DFT results

compound; case; functional; remark; result
isolated slab with 6 metal-atom layers built from bulk antipolar Pbca Hf0.5Zr0.5O2 in the (010) orientation; Miller indices referred to a 10.0 × 5.2 × 5.1 Å cell, alternating Hf and Zr planes, 5 H2O adsorbed per 51 Å² cell on each surface; r2SCAN+rVV10; not checked against measurements; "energy with respect to the bulk monoclinic (P21/c) phase and isolated H2O at 0 K -51.3 meV per cation; energy of the parent bulk crystal relative to the bulk monoclinic (P21/c) phase 21.6 meV per cation"
substrate-free ZrO2 film 5 cation layers thick, cut parallel to the (-111) plane of the monoclinic P21/c crystal; adsorbate density 4 H2O/44 Å² on each face; one-shot HSE06 on r2SCAN+rVV10 orbitals and geometries; not checked against measurements; energy with respect to the bulk monoclinic (P21/c) phase and isolated H2O at 0 K -82.4 meV per cation